Calculated properties

Q: What does r²SCAN give for substitutional Nb on the Ru site in amorphous Ru50Ti50 (unweighted average over sites) (remark: not checked against measurements; a learned potential made the glass; sites were chosen for an easy hop of the host's atom)?
A: The binding energy to a neighboring Ru vacancy (positive = attractive) is -0.18 eV.